tetragonal Hf2RuN3 (hafnium ruthenium nitride) (I4/mmm, tetragonal) / HSE06 hybrid DFT / volume: 11.1 Å³/atom
rhombohedral Br6Na2PTl (R-3, rhombohedral) / DD-RSH-CAM / computed band gap: 3.39 eV
rhombohedral KSc2FeO6 (potassium scandium iron oxide) (R-3, rhombohedral) / TPSSh / net magnetic moment: 0.30 μB/atom
tetragonal CuGeInS4 (I-4, tetragonal), (100)-plane biaxial strain: +1% / DFT (PBEsol) (remark: doubtful) / static dielectric constant: 10.7